Simulation summary

| Compound | Symmetry | System | Theory | Remark | Result | expt. |
|---|---|---|---|---|---|---|
| Cd5S3Te2 | I-4m2 | - | DFT-PBEsol | - | Debye temperature derived from elastic moduli 187.5 K | - |
| LaZr3N4 | Pm-3m | - | DFT (r2SCAN) | without LO-TO splitting | top zone-centre optical mode 564 cm⁻¹ | - |
| 1T-PtS2 | - | +0.75% shear deformation between [1-100] and [0001] | PBEsol0 | - | calculated smallest direct gap 2.359 eV | - |
| PtNi3O6 | R3 | +1% biaxial strain in the (0001) plane | DFT (r2SCAN) | - | lattice strain Δd/d0 of the (0001) planes -1.058 % | - |
| La3As2Te | Immm | - | DFT (LDA) | doubtful: it includes the strain energy of another functional's geometry | E_form -1.6 eV atom⁻¹ | - |
| BaSrPtBr | P21/m | - | HSEsol | - | K0 33 GPa | - |
| Ba4SiGe | R-3m | - | DFT-PBEsol | - | K0 23 GPa | - |
| montroydite (HgO) | Pnma | - | r2SCAN-L | - | calculated band gap 1.4 eV | band gap = 1.9 eV (montroydite) |
| Ag2CdZrS4 | I-42m | - | DFT-PBEsol | - | lowest optical-branch frequency at the BZ center (negative for an imaginary mode) 30.27 cm⁻¹ | - |
| FeSi2 | Fm-3m | (001) biaxial strain, ε = +3.6% | DFT (r2SCAN) | - | lowest optical-branch frequency at the BZ center (negative for an imaginary mode) 269.6 cm⁻¹ | - |
| MgZn3O4 | P-4m2 | - | MACE-MPA-0 (machine-learned potential) | without LO-TO splitting | top zone-centre optical mode 568 cm⁻¹ | - |
| SrMnIrP2 | I-4m2 | - | DFT-PBEsol | - | density of states within about 0.2 eV of the Fermi energy 0.526 states/eV per atom; GH 55.96 GPa; isotropic Young's modulus in the Voigt–Reuss–Hill (VRH) scheme 140.2 GPa; C11 235.5 GPa; C12 86.92 GPa; C13 61.22 GPa | - |
| Cu2PtNi | Pmmm | constrained to the Ru2PtNi lattice | vdW-DF-C09 | - | magnetic moment 0.0 Bohr magnetons per atom | - |
| CdZn3Se2Te2 | Cm | - | DFT (r2SCAN) | - | E_form -0.7 eV atom⁻¹ | - |
| Mn9CoPt2 | P-3m1 | - | DFT-PBEsol | not the ground state | average volume per atom 11 Å³ per atom | - |
| Cu3Si | I4/mmm | - | r2SCAN+SOC | - | calculated band gap 0.0 eV | - |
| SrYPb4 | I-4m2 | - | hybrid DFT (HSE06) | - | calculated band gap 0.0 eV | - |
| SnSi7 | Cmm2 | - | MVS | - | calculated band gap 0.5 eV | - |
| Zr6WPt | I4/mmm | constrained to the Nb6WPt lattice | DFT (r2SCAN) | - | average nearest-neighbor distance ⟨dNN⟩ 2.789 Å; Zr-site bond distance averaged over the first neighbor shell 2.929 Å | - |
| Ba2Sn3O8 | C2/m | (001) biaxial strain, ε = +1.5% | SevenNet-l3i5 (machine-learned potential) | - | lowest optical-branch frequency at the BZ center (negative for an imaginary mode) 91.09 cm⁻¹ | - |
| HfPt3 | Pm-3m | constrained to the VPt3 lattice | hybrid DFT (HSE06) | without LO-TO splitting | top zone-centre optical mode 202 cm⁻¹ | - |
| NaLaRuH6 | F-43m | - | DFT-PBEsol | - | C44 34.10 GPa; Poisson's ratio (Voigt–Reuss–Hill average) 0.258; aggregate compressional wave velocity VP 4.814 km/s; transverse wave speed cT in a polycrystalline solid 2.749 km/s; Debye temperature derived from elastic moduli 415.8 K | - |
| LaY3Ag2 | P4/mmm | - | hybrid DFT (HSE06) | - | density of states within about 0.2 eV of the Fermi energy 0.940 states/eV per atom | - |
| CsKAuP | P21/m | at 2 GPa | RS-DDH | - | calculated band gap 1.6 eV | - |